Calculated properties

formula & symmetry & theory & remark & energy relative to the composition-weighted average of Sn$_2$Te$_3$ and Sn$_2$S$_3$ in their R$\bar{3}$m forms [meV per atom] \\
\hline
Sn6TeS8 & Cm & PET-OMAD-S (machine-learned potential) & doubtful: it includes the strain energy of another functional's geometry & 1.950 \\